DFT results

Ca6VO8 (space group I4/mmm), neutral vacancy on the O sublattice (v_O) (5-fold site), periodic cell with 30 atoms; WC; spin polarisation of the electronic states near the Fermi level 96.47 %; net spin magnetisation per cell 3.999 Bohr magnetons; maximum atom-resolved spin moment 1.715 Bohr magnetons
Ti7VC4 (space group R3m), Zr substituting for Ti (site 2 of 3), 7.14% Zr; WC; density of states within about 0.4 eV of the Fermi energy 0.639 states/eV per atom
Cs3ClBr2 (space group P-3m1), (10-10) surface, 4.3 Å film; vdW-DF3-opt2; electron affinity 2.05 eV
SrB2MnO6 (space group R-3); EV93; calculated maximum gap around the Fermi energy 2.086 eV; calculated gap between the highest occupied and lowest unoccupied levels 2.086 eV
Ti2PdSi2 (space group C2/m), As on the Si site (AsSi) (next to 3 Pd, 1 Si and 5 Ti), sublattice concentration 1/12; HSE06; substitutional energy 0.44 eV
delta′-dititanium nitride, vanadium on the Ti site, 25% V doping; PBEsol+DMFT; largest paramagnetic-state d-shell local moment at long times 0.250 Bohr magnetons; largest instantaneous d-shell magnetic moment 1.898 Bohr magnetons
Ca2IrO4 (space group Cmmm), neutral Ca interstitial, 28-atom cell, from the pure elements; HSE06 (remark: doubtful: it includes the strain energy of another functional's geometry); defect formation enthalpy ΔHf -4.30 eV
SrPb3S4 (space group Cmmm); r2SCAN; calculated maximum gap around the Fermi energy 1.060 eV; calculated gap between the highest occupied and lowest unoccupied levels 1.060 eV
CoSn2 (space group I4/mcm), Pt substituting for Sn, 1 in 16; optB88-vdW (remark: doubtful: it includes the strain energy of another functional's geometry); substitutional energy -0.17 eV
CoAl (space group P213), (001) surface, 9.1 Å film; r2SCAN (remark: doubtful); E_vac − EF 4.44 eV
zirconium monotelluride (space group P-6m2), Ca on the Zr site (CaZr), sublattice concentration 1/18; r²SCAN+rVV10; density of states within about 0.4 eV of the Fermi energy 0.375 states/eV per atom
Ti7V3Si6 (space group P-62m), Mo substituting for V, 1 in 6; r2SCAN; a-axis length 7.376 angstrom; unit-cell edge length c 5.053 angstrom; mean dopant-site bond length (CN = 5) 2.602 angstrom; relative change in volume per atom 0.050 %
Ca2Pb2Te3S (space group I4/mmm); r2SCAN; electron band mass 0.15 m_e
FeRhPdZn (space group F-43m); PBEsol+DMFT; largest paramagnetic-state d-shell local moment at long times 2.904 Bohr magnetons; largest instantaneous d-shell magnetic moment 3.025 Bohr magnetons
CdIn2GeN4 (space group I-42m); r2SCAN; c33 178.3 GPa; c44 96.23 GPa; Hill-averaged Poisson ratio 0.314; longitudinal sound speed in the polycrystalline material 5.888 km/s; aggregate shear-wave velocity VS 3.064 km/s; Debye temperature (elastic) 419.8 K
Ta2Rh2In (space group I4/mmm), (101) face, 9.3 Å slab; TM; density of states within about 0.2 eV of the Fermi energy 0.862 states/eV per atom
niobium oxide arsenate (space group P4/n), (100) face, 9.9 Å slab; PET-OMat-S (machine-learned potential); surface energy 0.97 J m-2
Cd4ZnS4Te (space group Cm), neutral vacancy on the Cd sublattice (VCd) (site 2 of 4), periodic cell with 30 atoms; LDA; calculated gap between the highest occupied and lowest unoccupied levels 0.000 eV
Y6RuRh5 (space group Cmmm); SOGGA (remark: doubtful: it includes the strain energy of another functional's geometry); heat of formation -0.67 eV per atom
TiCoP (space group Pnma); PBEsol; density of states within about 0.4 eV of the Fermi energy 0.470 states/eV per atom
CsScCdBr6 (space group P312), (11-20) face, 3.5 Å slab; HISS; calculated bandgap energy 5.15 eV
Hf2Ni2GaSb (space group I-42d); PBEsol; calculated bandgap energy 0.45 eV
Pt5Al (space group C2/m); PBEsol; V/N 14.8 Å3/atom
HPbOI (space group Pnma), (010) surface, 10.4 Å film; PBEsol; calculated minimum direct band gap 2.868 eV
BaSrPdGa (space group R3m), (11-20) surface, 8.9 Å film; r2SCAN; density of states within about 0.2 eV of the Fermi energy 0.849 states/eV per atom
BaCa2Mg2In2 (space group R-3m); r²SCAN+SOC; density of states within about 0.4 eV of the Fermi energy 0.509 states/eV per atom
TbH2O2Cl (space group P2_1/m), (010) face, 3.6 Å slab; HSE03 (remark: not the ground state); maximum atom-resolved spin moment 5.885 Bohr magnetons
MgBePo2 (space group P-4m2); r2SCAN (remark: doubtful: the cell and its end members may not have kept one structure); E_mix (ref. BePo and MgPo, both F-43m) 59.38 meV/atom
Pd2Ge (space group I4/mmm), neutral Pd antisite on the Ge site (PdGe), periodic cell with 24 atoms; r2SCAN; density of states within about 0.4 eV of the Fermi energy 0.356 states/eV per atom
Cs4HgP2 (space group R-3m), (11-20) face, 12.2 Å slab; HSE06; valence band maximum below the vacuum level 2.36 eV
ruthenium(III) iodide (space group P6_3/mcm), neutral O in an interstitial position (O_i), periodic cell with 24 atoms; PBEsol+DMFT (remark: doubtful: the cells may differ in a second way, such as a distortion that only some of them made, so their differences needn't come from the stated change); largest paramagnetic-state d-shell local moment at long times 0.219 Bohr magnetons
trigonal GST-427, neutral Te antisite on the Sb site (TeSb), periodic cell with 52 atoms; r²SCAN+rVV10; average nearest-neighbor outward relaxation at the defect site 0.035 angstrom; greatest distance moved by any host atom 0.130 angstrom